Computed values

In3Cd2NaBa6 in Immm, no. 71 by BEEF-vdW (remark: doubtful: it includes the strain energy of another functional's geometry) => energy of mixing ΔE_mix (reference states: Ba2CdIn and Ba2NaIn, both in space group Fm-3m) -6.228 meV per atom
AlPt2TiLa in I-4m2, no. 119 by SCAN (remark: doubtful: it includes the strain energy of another functional's geometry) => formation energy from the elements -1.27 eV atom⁻¹